Within RPBE//r2SCAN+rVV10, initially bare TiN(100), after replacing 11.2 N per nm² by O (0.71 nm² cell) (remark: the slab may be too thin) is found to have a surface work function of 2.23 eV and a work function shift with respect to the unmodified surface of -0.40 eV.
Within rev-vdW-DF2//r2SCAN+rVV10, clean Cu(100) (surface area of 1.01 nm² per cell) is found to have a surface work function of 4.76 eV.
Within rev-vdW-DF2, HCOO adsorbed on Ru(0001) (in-plane cell area 1.02 nm²) (remark: lies above a mixture of thinner and denser layers in rev-vdW-DF2) is found to have a φ (coverage 2.9 nm⁻²) of 4.46 eV, a q_Bader per adsorbate (average, 2.9 nm⁻²) of -0.57 e, a φ (coverage 3.9 nm⁻²) of 4.23 eV and a q_Bader per adsorbate (average, 3.9 nm⁻²) of -0.56 e.
clean Mo(110) (surface area of 0.84 nm² per cell) was studied in RPBE//r2SCAN+rVV10, where its surface work function equals 4.38 eV.
Rh lattice-matched in-plane to an Pt(100) substrate (2 ML) was studied in r2SCAN+rVV10, where its workfunction equals 4.99 eV, its minimum interatomic distance between the first monolayer and substrate Pt equals 2.74 Å, its Bader partial charge per atom in the first layer equals 0.17 e, its absolute Hirshfeld spin moment per atom of the top layer equals 0.74 Bohr magnetons and its E_d − E_F of the surface layer equals -1.75 eV.
A freestanding nanowire (growth direction [100], diameter 1.7 nm) of W (wolfram) (space group No. 229) (45 atoms/cell) was studied in PBEsol on rescaled r2SCAN geometries (remark: this method missed its lab check on elements' work functions), where its WF equals 4.38 eV.
aluminum (110) surface, bare before adsorption, with 13.3 × 10¹⁴ Cl atoms/cm² adsorbed (surface area of 0.90 nm² per cell) was studied in r2SCAN+rVV10 (remark: a rebuilt layer, which a real surface needn't reach; this method missed its lab check on level shifts), where its surface work function equals 5.61 eV and its work function shift with respect to the unmodified surface equals 1.44 eV.
Pt lattice-matched in-plane to an Au(111) substrate (2 ML) was studied in r2SCAN+rVV10, where its workfunction equals 5.77 eV, its minimum interatomic distance between the first monolayer and substrate Au equals 2.82 Å, its Bader partial charge per atom in the first layer equals 0.02 e, its absolute Hirshfeld spin moment per atom of the top layer equals 0.39 Bohr magnetons and its E_d − E_F of the surface layer equals -2.14 eV.
A free-standing 0.68 nm thick (110) film of Ir (space group Fm-3m) (5 atomic layers) was studied in PBEsol on rescaled r2SCAN geometries (remark: this method missed its lab check on elements' work functions), where its WF equals 4.83 eV.
Within PBEsol on rescaled r2SCAN geometries, a freestanding 0.84 nm thick membrane with (10-10) surface orientation, made of MoP (molybdenum monophosphide) (space group No. 187) (thickness: 6 atomic layers, termination: asymmetric (P on top), adsorbate: Cl (ordered, top side only), coverage: 9.7 atoms/nm²) (remark: this method missed its lab check on elements' work functions) is found to have a mean work function φ (upper and lower surfaces) of 4.61 eV.
Within r2SCAN+rVV10, Pd lattice-matched in-plane to an V(100) substrate (3 ML) (remark: the slab's magnetism may be an artefact) is found to have a workfunction of 5.09 eV, a minimum interatomic distance between the first monolayer and substrate V of 2.56 Å, a Bader partial charge per atom in the first layer of -0.62 e, an absolute Hirshfeld spin moment per atom of the top layer of 0.04 Bohr magnetons and an E_d − E_F of the surface layer of -1.49 eV.
an adlayer of PF3 on Al/Co-terminated CoAl(110) (0.91 nm² cell) was studied in rev-vdW-DF2 (remark: a forced packing, past saturation), where its φ (coverage 6.6 nm⁻²) equals 5.49 eV and its q_Bader per adsorbate (average, 6.6 nm⁻²) equals -0.20 e.
Within rev-vdW-DF2, an overlayer of NH on Al-terminated Al3Ta(110) (in-plane cell area 1.4 nm²) (remark: lies above a mixture of thinner and denser layers in rev-vdW-DF2) is found to have a φ (coverage 6.5 nm⁻²) of 2.99 eV.
the NiAl(110) surface carrying 1.1 adsorbed nitrogen atoms per nm², with no adsorbates beforehand (surface area of 0.92 nm² per cell) was studied in RPBE//r2SCAN+rVV10 (remark: r2SCAN+rVV10 missed its lab check on level shifts), where its surface work function equals 4.52 eV and its work function shift with respect to the unmodified surface equals -0.10 eV.
Within RPBE on rescaled r2SCAN geometries, a freestanding 1.14 nm thick membrane with (100) surface orientation, made of Rh (elemental rhodium) (space group No. 225) (6 atomic planes, ordered array of 6.9 H adatoms per nm² on the upper surface) (remark: this method missed its lab check on elements' work functions) is found to have a mean work function φ (upper and lower surfaces) of 5.06 eV.
Within rev-vdW-DF2, bromine adatom layer on the silicon-terminated (112) surface of the tetragonal polymorph of MoSi2 (in-plane cell area 1.24 nm²) is found to have a φ (coverage 0.8 nm⁻²) of 4.85 eV, a q_Bader per adsorbate (average, 0.8 nm⁻²) of -0.64 e, a φ (coverage 3.2 nm⁻²) of 5.44 eV, a q_Bader per adsorbate (average, 3.2 nm⁻²) of -0.62 e, a φ (coverage 4.8 nm⁻²) of 5.67 eV and a q_Bader per adsorbate (average, 4.8 nm⁻²) of -0.61 e.
a layer of atomically adsorbed N on the (010) facet of ScSi terminated by scandium and silicon (indexed with c < a < b) (in-plane cell area 1.16 nm²) was studied in rev-vdW-DF2 (remark: the surface itself rearranges; the thin slab's top layer has slid), where its φ (coverage 13.8 nm⁻²) equals 2.92 eV and its q_Bader per adsorbate (average, 13.8 nm⁻²) equals -2.06 e.
Within rev-vdW-DF2//r2SCAN+rVV10, nickel (111) surface, bare before adsorption, with 19.2 × 10¹⁴ Cl atoms/cm² adsorbed (surface area of 0.62 nm² per cell) (remark: a lower structure may exist; a rebuilt layer, which a real surface needn't reach; its electronic state is in doubt; r2SCAN+rVV10 missed its lab check on level shifts) is found to have a surface work function of 6.41 eV and a work function shift with respect to the unmodified surface of 1.06 eV.
Within rev-vdW-DF2, CH3 overlayer on tetragonal WSi2(112) with Si termination (in-plane cell area 1.24 nm²) (remark: the surface itself rearranges; at best metastable in rev-vdW-DF2) is found to have a φ (coverage 11.3 nm⁻²) of 3.83 eV and a q_Bader per adsorbate (average, 11.3 nm⁻²) of -0.65 e.
platinum (111) surface, bare before adsorption, with 5.0 × 10¹⁴ O atoms/cm² adsorbed (surface area of 0.80 nm² per cell) was studied in r2SCAN+rVV10 (remark: r2SCAN+rVV10's magnetism here may be an artefact; this method missed its lab check on level shifts), where its surface work function equals 6.06 eV and its work function shift with respect to the unmodified surface equals 0.27 eV.
Within rev-vdW-DF2, an adlayer of CuCp on Al-terminated θ-CuAl2(001) (in-plane cell area 1.46 nm²) is found to have a φ (coverage 2.7 nm⁻²) of 4.02 eV, a q_Bader per adsorbate (average, 2.7 nm⁻²) of -1.04 e, a φ (coverage 3.4 nm⁻²) of 4.11 eV, a q_Bader per adsorbate (average, 3.4 nm⁻²) of -0.94 e, a φ (coverage 4.1 nm⁻²) of 4.10 eV and a q_Bader per adsorbate (average, 4.1 nm⁻²) of -0.96 e.
A freestanding 0.43 nm thick membrane with (0001) surface orientation, made of WC (tungsten monocarbide) (space group No. 187) (3-atomic-layer slab with two W-terminated surfaces) was studied in r²SCAN (remark: this method missed its lab check on elements' work functions), where its WF equals 4.99 eV.
Within r2SCAN+rVV10, one Mn atom on free-standing graphene with a six-atom hole (one ring) whose 6 rim atoms each carry one H (where it lands, in a periodic sheet of 72 atoms) is found to have a work function on the adatom side of the sheet of 4.01 eV.
Ag adatom on substrate-free graphene with a V_2 (divacancy) defect (adsorbed state, 70-atom supercell of the sheet) was studied in r2SCAN+rVV10, where its work function on the adatom side of the sheet equals 4.27 eV.